Computed values

CH2NH(ads) on Al-terminated CuAl2(001), θ phase by RPBE//rev-vdW-DF2 (remark: the same calculation in rev-vdW-DF2 missed its lab check) => adsorption energy (negative if bound) -1.89 eV, formation energy (against CH4(g), NH3(g) and H2(g)) 0.56 eV